DFT results

GFN1-xTB (tight binding) gives HfSi4C5 [I-4m2, no. 119] (remark: doubtful: the cell is unstable against strain in DFT) a bulk elastic modulus of 174 GPa.

PBE gives MgZnAl4O8 [F-43m] a bulk elastic modulus of 185 GPa.

rSCAN predicts that Au has a bulk elastic modulus of 156 GPa. Experiment gives it a bulk modulus of 165 GPa.

PET-OMat-S+D3(BJ) (machine-learned potential) predicts that Hg2MnS3 [I-4m2, no. 119] has a bulk elastic modulus of 57 GPa.